crystal	space group	system	functional	result
double perovskite strontium magnesium molybdenum oxide	I4/m, #87	hole transport	r2SCAN with spin–orbit coupling	thermopower at 300 K for a doping level of 1e+18 cm⁻³ 742 μV K⁻¹; thermopower at 300 K for a doping level of 1e+19 cm⁻³ 544 μV K⁻¹; thermopower at 300 K for a doping level of 1e+20 cm⁻³ 346 μV K⁻¹; thermopower at 300 K for a doping level of 1e+21 cm⁻³ 154 μV K⁻¹
orthorhombic Rb3TaO4	Pnma, #62	-	r2SCAN meta-GGA	rms displacement u_rms of Rb along [100] at T = 298 K 0.149 Å; root-mean-square displacement of rubidium atoms along b at 298 K 0.151 Å; root-mean-square displacement of rubidium along the c axis at 298 K 0.157 Å; rms displacement u_rms of Ta along [100] at T = 298 K 0.113 Å; root-mean-square displacement of tantalum atoms along b at 298 K 0.115 Å; root-mean-square displacement of tantalum along the c axis at 298 K 0.118 Å